clean TiN(100), surface N atom (bonded to 5 Ti, and to Mo of the adsorbate; level with the adsorbate-free surface's top heavy atom) beside the adsorbed product of the step MoO2Cl2 → MoO2Cl* + Cl*, coverage 0.86 × 10¹⁴ cm⁻² by r2SCAN+rVV10 (remark: the product may have lower forms) => N-Ti bond length (min) 2.08 Å, longest N-Ti bond distance 2.25 Å, substrate–adsorbate bond distance d(N–Mo) 2.08 Å